First-principles data

the reaction Ru(EtCp)2* → Ru(EtCp)* + (EtCp)* on Al-terminated RuAl(100) precovered with 4.3 C2H5 per nm² (1.61 nm² cell) was studied in rev-vdW-DF2 (remark: the saddle has no imaginary mode on a rigid slab; DFT didn't follow the whole path), where its r(Ru···C) of the scissile bond in the transition structure equals 3.14 Å, its net QTAIM charge on the adsorbate in the transition state equals -0.27 e and its ΔE_ZPE‡ for the forward reaction equals -0.06 eV.
the reaction Ru(dmpd)2* → Ru(dmpd)* + dmpd* on Ru(10-15) precovered with 5.9 NH per nm² (1.69 nm² cell, dmpd: 2,4-dimethylpentadienyl) was studied in rev-vdW-DF2 (remark: the layer rearranges into a higher form than its reference, and a lower one may exist; the search may have missed a lower arrangement of the layer; DFT didn't follow the whole path), where its r(Ru···C) of the scissile bond in the transition structure equals 2.97 Å, its imaginary frequency of the transition state (magnitude, rigid slab) equals 40 cm^-1, its net QTAIM charge on the adsorbate in the transition state equals -0.74 e and its ΔE_ZPE‡ for the forward reaction equals 0.00 eV.
the reaction RuCl2(CO)3* → RuCl2(CO)2* + CO* on Ru/Si-terminated CsCl-type RuSi(110) precovered with 6.2 CH3 per nm² (0.97 nm² cell) was studied in rev-vdW-DF2 (remark: the surface itself rearranges; the layer rearranges into a higher form than its reference, and a lower one may exist), where its r(Ru···C) of the scissile bond in the transition structure equals 2.30 Å, its imaginary frequency of the transition state (magnitude, rigid slab) equals 76 cm^-1, its net QTAIM charge on the adsorbate in the transition state equals -1.24 e and its ΔE_ZPE‡ for the forward reaction equals -0.02 eV.